Computed values

- a-InGaZnO4, Zn atom (neighbours O at 1.90, 1.99, 1.99 and 2.00 Å; nearest metal Ga at 3.15 Å; 2.29 Å from the defect) at interstitial H (charge +1; as a hydroxyl; nearest metals Zn at 2.3 Å, Zn at 2.3 Å, Zn at 2.6 Å, Zn at 2.6 Å and In at 2.8 Å): HSE06 on r2SCAN geometries (remark: such values missed their lab check; a learned potential made the glass) ⁶⁷Zn C_Q 28.0 MHz, EFG asymmetry parameter η 0.75